{"compound": "Co3Ge2S2", "space_group": "R-3m", "system": "under uniaxial strain of +2.4% in the [0001] direction, other dimensions fixed", "method": "DFT (PBEsol)", "mean NN distance [Å]": 2.253, "min. Co–1NN distance [Å]": 2.132, "maximum first-shell bond length around cobalt [Å]": 2.132}